DFT results

monoclinic HfO2 (space group P21/c), Ba on Hf's site next to N on O's site, charge +2, spin 1/2, on the O site with 3 Hf at a mean 2.08 Å, about C1 symmetry, nucleus: O with 3 Hf at 2.06 to 2.10 Å, 2.53 Å from the atom with the most spin
functional: HSE06 hybrid DFT
isotropic ¹⁷O hyperfine coupling a: -6.15 MHz
axial ¹⁷O hyperfine coupling b (A∥ = a + 2b): -4.37 MHz
quadrupole coupling eQVzz/h of ¹⁷O: -1.15 MHz
field-gradient asymmetry η: 0.58
net spin on the atom (in its Voronoi cell): 0.024 electrons
net s spin on the atom (in its PAW sphere): 0.001 electrons

corundum (aluminum(III) oxide), F-for-O substitution complexed with a Cl-for-O substitution, charge -1, spin 1/2, about C1 symmetry, nucleus: O with 3 Al at 1.76 to 1.85 Å, 2.6 Å from the atom with the most spin
functional: DD-PBE0 on HSE06 geometries
remark: this charge is never the stable one
isotropic ¹⁷O hyperfine coupling a: -61.2 MHz
axial ¹⁷O hyperfine coupling b (A∥ = a + 2b): -6.55 MHz
quadrupole coupling eQVzz/h of ¹⁷O: 3.48 MHz
net spin on the atom (in its Voronoi cell): 0.048 electrons